Simulation summary

Calculations on TaNb3 [Pm-3n] with r²SCAN yield a bulk elastic modulus of 179 GPa.